Simulation summary

With PBE0-D3(BJ)/SMD//B3LYP-D4 with 12 explicit outer waters, we obtain for the aqueous equilibrium [Rh(H2O)6]³⁺ + C2H3N3 ⇌ [Rh(C2H3N3)(H2O)5]³⁺ + H2O (ligand, in any protonation state: 1,2,4-triazole) (remark: the same calculation in ωB97M-V/SMD missed its lab check; the method's mean absolute error on like measurements is 3.3 log units) a log10 of the binding constant at 25 °C of 10.1. With r²SCAN+rVV10, we obtain for one N2 molecule in amorphous LaAlO₃ network (at one cell's bottleneck, in a ring of 2 Al, 2 La and 4 O atoms, centred 1.54 Å from the nearest atom of the undisturbed glass, closest contact N to O 2.32 Å) (remark: a learned potential made the glass; bonds of the glass change; a lower path may be missing) a length of the hop over the barrier of 5.3 Å, a largest net move of an atom of the glass in the hop over the barrier of 1.6 Å, a barrier of that single hop from its shallower side (at coarser settings) of 1.45 eV and a barrier of that single hop from its deeper side (at coarser settings) of 2.48 eV. With RPBE, we obtain for one adsorbed tungsten atom at a step with a triangular microfacet (B type) on the (111) surface of iridium (remark: the same calculation in r2SCAN+rVV10 missed its lab check on metal adatoms; the adatom is metastable, as it's lower once it enters or rearranges the surface) an adsorption energy at the step's foot, from the free atom (negative if bound) of -7.070 eV. Calculations on an interstitial nickel atom in baddeleyite (ZrO₂) (charge state +2, free-carrier scattering neglected, defect concentration 1 × 10²⁰ cm⁻³, directionally averaged) with r²SCAN + T-matrix and Boltzmann transport (remark: this method missed its lab check on dopants that give free carriers; the defect's scattering is probably a little low; the host's anharmonic force constants fit less well than usual) yield a lattice thermal conductivity at 300 K (free paths limited by boundaries to 20 nm) of 4.65 W/(m K), a lattice thermal conductivity at 300 K (free paths limited by boundaries to 100 nm) of 6.69 W/(m K) and a lattice thermal conductivity at 300 K (free paths limited by boundaries to 1000 nm) of 8.70 W/(m K). With optB88-vdW//rev-vdW-DF2, we obtain for splitting of chemisorbed AlH(CH₃)₂Cl into adsorbed AlH(CH₃)₂ and a chlorine adatom on Al-terminated NiAl(100) (remark: this method puts whole depositions too far uphill; a bond is so stretched that an adsorbate may be little more than its pieces) a reaction energy (each species adsorbed separately) of -0.12 eV. With r2SCAN meta-GGA, we obtain for Ir migration by the vacancy mechanism in Ni3Si (Pm-3m) (on Ni's site, paired with a vacancy of Ni, rich limits set by the pure elements or spontaneous vacancies, ignoring other compounds) (remark: this method missed its lab check; diffusion in real samples may be far faster) an activation energy of diffusion with equilibrium vacancies (Ni-rich) of 2.84 eV and an activation energy of diffusion with equilibrium vacancies (Si-rich) of 2.26 eV. Calculations on a pair made of lanthanum at the aluminum position and an oxygen self-interstitial in alpha-Al₂O₃ (R3̄c, no. 167) (charge +1, spin 1/2, about C1 symmetry, nucleus: O with 1 O at 1.32 Å, 2 Al at 1.89 to 2.09 Å and 1 La at 2.61 Å, 1.32 Å from the atom with the most spin) with HSE06 hybrid DFT yield an isotropic ¹⁷O hyperfine coupling a of -26.6 MHz, an axial ¹⁷O hyperfine coupling b (A∥ = a + 2b) of -57.4 MHz, a quadrupole coupling eQVzz/h of ¹⁷O of -14.6 MHz, a field-gradient asymmetry η of 0.71, a net spin on the atom (in its Voronoi cell) of 0.299 electrons and a net s spin on the atom (in its PAW sphere) of 0.005 electrons. Calculations on an O atom (bonded to 1 Ga and 3 Zn at 1.82 to 2.25 Å) in amorphous Ga-Zn oxide (Ga:Zn = 1:1) (defect-free, quenched sample 7) with HSE06 on r²SCAN geometries (remark: such values missed their lab check; a learned potential made the glass) yield a quadrupole coupling C_Q of ¹⁷O of -3.67 MHz. Calculations on an O atom (neighbours Ga at 1.84 Å (which has 5 O), Ga at 1.87 Å (4 O), Zn at 2.33 Å (6 O)) in amorphous phase of In-Ga-Zn-O with 1:2:1 cation stoichiometry (quenched structure 7, no defects, broadening of 1 eV, energy axis shifted so the ZnO peak matches experiment) with r²SCAN with half a core hole (remark: such values missed their lab check; a learned potential made the glass) yield an onset of the O K-edge absorption (where the cross-section reaches 0.25 Mb) of 531.95 eV, a centroid of the O K-edge absorption (over 528 to 548 eV) of 538.71 eV, a peak energy of the O K-edge absorption (1st of 2 peaks) of 534.3 eV and a peak energy of the O K-edge absorption (2nd of 2 peaks) of 537.8 eV. Calculations on (La, Mo):ZrO₂, antipolar orthorhombic Pbca, La/(all cations) = 12.5%, Mo/(all cations) = 6.25% (stress-free, Zr₂₆La₄Mo₂O₆₄ SQS supercell, one configuration) with DFT-LDA (remark: not checked against measurements) yield an energy relative to the polar Pca21 phase of 0.4 meV per formula unit. Calculations on the third transition state for hydrolysis of the Si-N bond of Si(OH)₃-NHSi(CH₃)₃, a cluster model of SiCN, by water assisted by H₃PO₄ in aqueous solution (3 further explicit waters, etchant at 1 mol/L, associative path; at this point: Si-N breaks) with B3LYP-D4/C-PCM yield a Si-N distance (bond to the leaving group) of 2.662 Å and a magnitude of the imaginary frequency of 49 cm-1. With harmonic transition-state theory on rev-vdW-DF2, we obtain for SiH₄* + I* → SiH₃* + HI* at the Si-terminated (110) facet of Mo₃Si with 5.9 I per nm² already preadsorbed (cell cross-section 1.35 nm^2) (remark: this method missed its lab check on clean surfaces' barriers) a log10 of the forward rate constant in s⁻¹ (200 °C, per site at unit coverages) of 0.0, a log10 of the forward rate constant in s⁻¹ (300 °C, per site at unit coverages) of 1.7 and a log10 of the forward rate constant in s⁻¹ (400 °C, per site at unit coverages) of 3.0. With r2SCAN meta-GGA, we obtain for an In atom (neighbours O at 2.15, 2.17, 2.19, 2.26 and 2.42 Å; H at 1.86 Å; nearest metal In at 3.28 Å; 1.86 Å from the defect) at interstitial H (charge -1; as H on metal; nearest metals In at 1.9 Å, In at 2.0 Å, Zn at 2.7 Å, In at 2.9 Å and In at 3.5 Å) in non-crystalline In-Zn oxide of metal composition In:Zn = 5:1 (remark: not checked against measurements; a learned potential made the glass; usually not the lowest form at this charge; includes a lasting rearrangement of the glass; without the cell's charged background, about 0.2 eV higher per unit of positive charge; with the core hole its sign may differ) an initial-state In 1s binding-energy shift (relative to its element's mean in the defect-free film) of 0.08 eV and an initial-state In 1s binding-energy shift (relative to the same atom without the defect) of 0.28 eV. Calculations on F diffusion along the coincidence interface of W(001) with TiN(001) (matched at 8:9 surface cells, rotated by 45°, TiN strained by -0.2% and -0.2%) with DFT (PBEsol) (remark: the same calculation in r2SCAN missed its lab check; an idealized interface) yield a migration barrier of the pair of substitutional F and a vacancy on W sites (along [010]) of 3.48 eV, a migration barrier of the pair of substitutional F and a vacancy on W sites (along [-100]) of 3.48 eV, a migration barrier of the interstitial F (along [010]) of 2.11 eV and a migration barrier of the interstitial F (along [-100]) of 2.11 eV. Calculations on a C atom (in C4H10AlO; bonded to 3 H and Al) of the adsorbed product of the step N-H* + AlMe2(OiPr) → N-AlMe(OiPr)* + CH4 on (101) facet of SiO₂ in the α-cristobalite phase capped with 4.9 NH₂ per nm² (adsorption density 0.61 nm⁻²) with r²SCAN+rVV10 (remark: one of several forms of this termination; the surface is metastable, as it has a lower form; the product may have lower forms) yield a bond length C-H of 1.10 Å, a bond length C-Al of 1.96 Å and a height above the adsorbate-free surface's top heavy atom of 2.0 Å. With PBE0-D3(BJ)//ωB97X-D3(BJ), we obtain for the gas-phase protolysis MgCp2 + HCOOH → Mg(HCOO)Cp + CpH a reaction enthalpy at 298 K of -57.5 kJ/mol.